Calculated properties

With r²SCAN, we obtain for Al4Cr in I4/m a free-carrier plasma frequency of 3.95 eV, a root-mean-square Fermi velocity of 4.56 ×10⁵ m/s, a resistivity–mean free path product (ρλ) of 15.7 ×10⁻¹⁶ Ω m², a ħω_p,min of 3.81 eV, a maximum Drude plasma frequency of 4.21 eV and a ρ0λ along the best axis of 14.3 ×10⁻¹⁶ Ω m².
Calculations on PaAuTlTe4 in P21/m with r2SCAN+rVV10 yield a free-carrier plasma frequency of 1.89 eV, a root-mean-square Fermi velocity of 4.36 ×10⁵ m/s, a resistivity–mean free path product (ρλ) of 65.8 ×10⁻¹⁶ Ω m², a ħω_p,min of 0.18 eV, a maximum Drude plasma frequency of 3.25 eV and a ρ0λ along the best axis of 22.5 ×10⁻¹⁶ Ω m².
With r²SCAN, we obtain for InHfCu2 in P63/mmc a free-carrier plasma frequency of 3.79 eV, a root-mean-square Fermi velocity of 5.41 ×10⁵ m/s, a resistivity–mean free path product (ρλ) of 19.3 ×10⁻¹⁶ Ω m², a ħω_p,min of 3.58 eV, a maximum Drude plasma frequency of 4.19 eV and a ρ0λ along the best axis of 14.8 ×10⁻¹⁶ Ω m².
With r²SCAN, we obtain for Ta5FeRu6 in Immm a free-carrier plasma frequency of 2.49 eV, a root-mean-square Fermi velocity of 2.88 ×10⁵ m/s, a resistivity–mean free path product (ρλ) of 26.4 ×10⁻¹⁶ Ω m², a ħω_p,min of 2.13 eV, a maximum Drude plasma frequency of 3.00 eV and a ρ0λ along the best axis of 20.0 ×10⁻¹⁶ Ω m².
Calculations on Pd3Y6La in Cmc21 with r²SCAN yield a free-carrier plasma frequency of 1.05 eV, a root-mean-square Fermi velocity of 1.24 ×10⁵ m/s, a resistivity–mean free path product (ρλ) of 59.6 ×10⁻¹⁶ Ω m², a ħω_p,min of 0.84 eV, a maximum Drude plasma frequency of 1.36 eV and a ρ0λ along the best axis of 38.9 ×10⁻¹⁶ Ω m².
Calculations on SrSn3 in P4mm with r²SCAN yield a free-carrier plasma frequency of 3.20 eV, a root-mean-square Fermi velocity of 6.33 ×10⁵ m/s, a resistivity–mean free path product (ρλ) of 34.5 ×10⁻¹⁶ Ω m², a ħω_p,min of 2.19 eV, a maximum Drude plasma frequency of 3.61 eV and a ρ0λ along the best axis of 27.8 ×10⁻¹⁶ Ω m².
Calculations on Al4PtGd2Ge2 in I4/mmm with r²SCAN yield a free-carrier plasma frequency of 3.39 eV, a root-mean-square Fermi velocity of 5.12 ×10⁵ m/s, a resistivity–mean free path product (ρλ) of 22.7 ×10⁻¹⁶ Ω m², a ħω_p,min of 1.49 eV, a maximum Drude plasma frequency of 4.01 eV and a ρ0λ along the best axis of 16.3 ×10⁻¹⁶ Ω m².
Calculations on Sn2InHf9 in P4/mmm with r²SCAN yield a free-carrier plasma frequency of 2.97 eV, a root-mean-square Fermi velocity of 3.59 ×10⁵ m/s, a resistivity–mean free path product (ρλ) of 21.3 ×10⁻¹⁶ Ω m², a ħω_p,min of 2.58 eV, a maximum Drude plasma frequency of 3.15 eV and a ρ0λ along the best axis of 19.2 ×10⁻¹⁶ Ω m².
Calculations on YbCaCs2As2 in P-4m2 with r2SCAN+rVV10 yield a free-carrier plasma frequency of 0.45 eV, a root-mean-square Fermi velocity of 1.43 ×10⁵ m/s, a resistivity–mean free path product (ρλ) of 658 ×10⁻¹⁶ Ω m², a ħω_p,min of 0.33 eV, a maximum Drude plasma frequency of 0.50 eV and a ρ0λ along the best axis of 549 ×10⁻¹⁶ Ω m².
With r²SCAN, we obtain for Ti4V3 in P21/m a free-carrier plasma frequency of 2.30 eV, a root-mean-square Fermi velocity of 1.95 ×10⁵ m/s, a resistivity–mean free path product (ρλ) of 20.1 ×10⁻¹⁶ Ω m², a ħω_p,min of 2.10 eV, a maximum Drude plasma frequency of 2.56 eV and a ρ0λ along the best axis of 17.9 ×10⁻¹⁶ Ω m².
With r²SCAN, we obtain for η-Co3W3N a free-carrier plasma frequency of 1.77 eV, a root-mean-square Fermi velocity of 1.57 ×10⁵ m/s, a resistivity–mean free path product (ρλ) of 26.6 ×10⁻¹⁶ Ω m² and a spin polarization of the current of -3 %.
Calculations on BiIn2Y5 in I4/mcm with r²SCAN yield a free-carrier plasma frequency of 1.83 eV, a root-mean-square Fermi velocity of 2.31 ×10⁵ m/s, a resistivity–mean free path product (ρλ) of 38.6 ×10⁻¹⁶ Ω m², a ħω_p,min of 1.65 eV, a maximum Drude plasma frequency of 1.91 eV and a ρ0λ along the best axis of 35.7 ×10⁻¹⁶ Ω m².
Calculations on In3PtBa2 in Cm with r²SCAN yield a free-carrier plasma frequency of 2.53 eV, a root-mean-square Fermi velocity of 5.03 ×10⁵ m/s, a resistivity–mean free path product (ρλ) of 42.3 ×10⁻¹⁶ Ω m², a ħω_p,min of 1.62 eV, a maximum Drude plasma frequency of 3.04 eV and a ρ0λ along the best axis of 26.5 ×10⁻¹⁶ Ω m².
With r²SCAN, we obtain for Ir3TiCa2 in P63/mmc a free-carrier plasma frequency of 3.84 eV, a root-mean-square Fermi velocity of 3.58 ×10⁵ m/s, a resistivity–mean free path product (ρλ) of 13.6 ×10⁻¹⁶ Ω m², a ħω_p,min of 3.59 eV, a maximum Drude plasma frequency of 4.30 eV and a ρ0λ along the best axis of 11.7 ×10⁻¹⁶ Ω m².
Calculations on ScAu2NiO6 in C2/c with r2SCAN+U yield a free-carrier plasma frequency of 1.51 eV, a root-mean-square Fermi velocity of 1.93 ×10⁵ m/s, a resistivity–mean free path product (ρλ) of 45.9 ×10⁻¹⁶ Ω m², a ħω_p,min of 0.98 eV, a maximum Drude plasma frequency of 2.15 eV and a ρ0λ along the best axis of 28.2 ×10⁻¹⁶ Ω m².
With r²SCAN, we obtain for AlGa3Hf4 in Pmm2 a free-carrier plasma frequency of 4.29 eV, a root-mean-square Fermi velocity of 5.27 ×10⁵ m/s, a resistivity–mean free path product (ρλ) of 14.4 ×10⁻¹⁶ Ω m², a ħω_p,min of 3.15 eV, a maximum Drude plasma frequency of 5.73 eV and a ρ0λ along the best axis of 7.66 ×10⁻¹⁶ Ω m².